[r2SCAN meta-GGA] Pt15Sc16GeO56 in #166: volume = 10.8 Å³ per atom
[HSE06 hybrid DFT] MgGa2SnN4 in #31: calculated least direct gap = 2.56 eV, calculated band gap with spin-orbit coupling = 2.56 eV
[r2SCAN meta-GGA] LiNiN in P4/mmm: density = 4.05 g/cm³, cohesive energy = 3.82 eV/atom, states at Fermi level = 0.307 per eV per atom
[r2SCAN meta-GGA] Sc2NiSi3 in #69: formation energy = -0.77 eV per atom